Calculated properties

| formula | symmetry | system | method | remark | result |
|---|---|---|---|---|---|
| free-standing (112) slab of tetragonal (P42/nmc) ZrO₂ with 8 cation layers | - | Miller indices referred to a 3.6 × 3.6 × 5.2 Å cell, 5 H₂O adsorbed per 37 Å² surface cell on each side | PBEsol on r2SCAN+rVV10 geometries | the same calculation in r2SCAN+rVV10 missed its lab check; the bare film is only metastable; it may have no barrier to the lower form; only metastable | mean H₂O uptake energy per molecule, relative to the adsorbate-free film (negative if downhill) -1.104 eV |
| the reaction CH3OH* → CH3* + OH* on Mo(321) precovered with 2.7 CH2CHCH2 per nm² | - | 1.11 nm² cell | harmonic transition-state theory on rev-vdW-DF2 | this method missed its lab check on clean surfaces' barriers; a structure isn't fully relaxed; any barrier to entering the layer is left out | log10 of the probability of reaction per impinging gas molecule at 300 °C, provided the layer does not block it -2.1 |
| a-InGaZnO₄ model prepared by cooling at 3 K/ps | - | In atom (with a share of the trapped electrons; neighbours O at 2.09, 2.17 and 2.18 Å; nearest metal In at 2.84 Å; 2.15 Å from the defect) at an O vacancy holding one H (charge -1; as H on metal; the missing O was bonded to 2 In and 2 Zn; nearest metals In at 1.7 Å, Zn at 1.9 Å, In at 2.1 Å, Zn at 2.4 Å and Ga at 3.4 Å) | r²SCAN | such values missed their lab check, which had only other elements; a learned potential made the glass; it may ionize in a larger cell; metals trap two of the electrons, and in HSE06 such forms are almost never as stable as charge +1 | ¹¹⁵In quadrupolar coupling constant C_Q 321 MHz; electric field gradient asymmetry parameter 0.70 |
| reaction N2H4* → 2 NH2* on Ru(0001) precovered with 3.1 Me-amd per nm² | - | 1.59 nm² cell, Me-amd: N,N'-dimethylacetamidinate | optB88-vdW//rev-vdW-DF2 | the same calculation in rev-vdW-DF2 missed its lab check on clean surfaces' barriers; the clean surface's cell may differ in width | ETS(covered) − ETS(clean), both relative to the gas phase 1.19 eV |
| polar orthorhombic (Pca21) HfO₂ with Y on 6.25% of the cation sites and Ta on 6.25% of the cation sites | - | coherent with the (001) plane of the polar phase at +2% biaxial strain, in its own most stable orientation, one SQS supercell (Hf₂₈Y₂Ta₂O₆₄) | GGA-PBEsol | not checked against measurements | calculated band gap (counting any defect levels) 3.75 eV |
| mono-H-terminated diamond(100)-(2×1) with one H per dimer atom | - | etch step (*C)2(*CH)CH + HF(g) + HF(g) → (*C)2(*CH)CF + HF(g) + H2(g) (HF replacing H, with a second HF as the proton's relay), 1.01 nm² surface cell | HSE06-D3(BJ)//r2SCAN+rVV10 with a CCSD(T) cluster correction | not checked against measurements | E(slab with both reactants co-adsorbed) − E(slab) − ΣE(isolated molecules) -0.42 eV; energy of the separated products relative to the separated reactants 0.82 eV; final-state energy relative to the separated reactants (products still adsorbed) 0.45 eV; E_des (both gaseous products together) 0.37 eV |
| BeO:Mg (16.7 cat%), layered hexagonal structure with the layers fixed flat | - | fully relaxed, single Be₄₀Mg₈O₄₈ SQS | r2SCAN+rVV10 | - | crystal volume per cation-sublattice site 16.43 Å³; c/a 1.718 |
| hafnium orthosilicate | I4₁/amd | Al_Si-Al_Si complex, charge 0, C1 symmetry, atom: the defect's Al, with 4 O as neighbours | HSE06 at r2SCAN's lattice | - | Einstein frequency along the stiffest axis (all other atoms fixed) 695 cm^-1 |